Computed values

potassium calcium tin chloride (K₂CaSnCl₆) (Fm3̄m) by HSE06 => calculated band gap 4.30 eV
arsenious acid (H₃AsO₃) (P3̄) by r2SCAN+rVV10 => density 2.29 g/cm³, cohesive energy 3.75 eV/atom
Sr-Pb-Bi compound SrPb₃Bi₄ (Pm3̄m) by r²SCAN => formation energy -0.08 eV/atom
NaLaSnSe4 (P21) by r2SCAN+rVV10 => volume 28.6 Å³/atom
LiP₅Si₂ (C2/m) by Slack's formula on r2SCAN+rVV10's elastic constants => lattice thermal conductivity at 300 K by Slack's formula 2.4 W/(m K)
Ge₃PbS₄ (Pm) by r²SCAN => density-of-states mass of the electrons 0.62 mₑ, electron mass in the lightest direction 0.10 mₑ, electron mass in the heaviest direction 1.29 mₑ, electrons' distance to the next band at their edge 1.53 eV, density-of-states mass of the holes 1.11 mₑ, hole mass in the lightest direction 0.37 mₑ
potassium niobium tungsten oxide (KNbWO₆) (Cc) by r²SCAN => formation energy -2.60 eV/atom
vanadium phosphide (VP₃) (Pnma) by r²SCAN => magnetic moment 0.00 μB/atom
Ti-Ta compound TiTa₂ (I4/mmm) by GGA-PBE => magnetic moment 0.00 μB/atom
RbPbSb (Imm2) by HSE06 => calculated least direct gap 0.67 eV
Li-Lu-Ni compound Li₂LuNi (Cmcm) by r²SCAN => density 5.12 g/cm³, cohesive energy 3.20 eV/atom, states at Fermi level 0.553 per eV per atom
HfTiSe2S4 (Pm) by r2SCAN+D4 => density 5.15 g/cm³, energy above competing phases 57 meV/atom